DFT results

- CaYPd$_{4}$In$_{2}$ (P-6m2), (10-10)-oriented surface, terminated by half a layer of In over CaPd$_{2}$: DFT-r2SCAN WF 3.74 eV